{"compound": "Sn3TeSe8", "space_group": "R-3m, no. 166", "method": "r2SCAN+rVV10", "450 nm reflectance [%]": 42, "550 nm reflectance [%]": 37, "633 nm reflectance [%]": 35, "650 nm reflectance [%]": 35}
{"compound": "La3Ni9Si2", "space_group": "Immm, no. 71", "method": "DFT (r2SCAN)", "450 nm reflectance [%]": 51, "550 nm reflectance [%]": 58, "633 nm reflectance [%]": 59, "650 nm reflectance [%]": 59}
{"compound": "Sr2CaAg3Bi4", "space_group": "P-4m2, no. 115", "method": "r2SCAN+rVV10", "450 nm reflectance [%]": 46, "550 nm reflectance [%]": 45, "633 nm reflectance [%]": 40, "650 nm reflectance [%]": 39}
{"compound": "Ta2VB6", "space_group": "P6/mmm", "method": "DFT (r2SCAN)", "450 nm reflectance [%]": 50, "550 nm reflectance [%]": 58, "633 nm reflectance [%]": 63, "650 nm reflectance [%]": 63}
{"compound": "Zr5S8", "space_group": "R-3m, no. 166", "method": "DFT (r2SCAN)", "450 nm reflectance [%]": 36, "550 nm reflectance [%]": 17, "633 nm reflectance [%]": 15, "650 nm reflectance [%]": 18}
{"compound": "Sc5FeCu4", "space_group": "P4/mmm, no. 123", "method": "DFT (r2SCAN)", "450 nm reflectance [%]": 33, "550 nm reflectance [%]": 38, "633 nm reflectance [%]": 44, "650 nm reflectance [%]": 46}
{"compound": "Ir6ZnGa5", "space_group": "Immm", "method": "DFT (r2SCAN)", "450 nm reflectance [%]": 46, "550 nm reflectance [%]": 46, "633 nm reflectance [%]": 48, "650 nm reflectance [%]": 49}
{"compound": "La2Au3Al4Si", "space_group": "P-4m2, no. 115", "method": "DFT (r2SCAN)", "450 nm reflectance [%]": 54, "550 nm reflectance [%]": 53, "633 nm reflectance [%]": 51, "650 nm reflectance [%]": 51}
{"compound": "Nd2Rh2In", "space_group": "P4/mbm", "method": "DFT (r2SCAN)", "450 nm reflectance [%]": 53, "550 nm reflectance [%]": 58, "633 nm reflectance [%]": 59, "650 nm reflectance [%]": 60}
{"compound": "Ca2Au3", "space_group": "Cmcm, no. 63", "method": "DFT (r2SCAN)", "450 nm reflectance [%]": 40, "550 nm reflectance [%]": 51, "633 nm reflectance [%]": 51, "650 nm reflectance [%]": 52}
{"compound": "ScPd6Au5", "space_group": "Immm", "method": "DFT (r2SCAN)", "450 nm reflectance [%]": 57, "550 nm reflectance [%]": 57, "633 nm reflectance [%]": 59, "650 nm reflectance [%]": 58}
{"compound": "FeNiAu2", "space_group": "P4mm", "method": "DFT (r2SCAN)", "450 nm reflectance [%]": 57, "550 nm reflectance [%]": 62, "633 nm reflectance [%]": 62, "650 nm reflectance [%]": 63}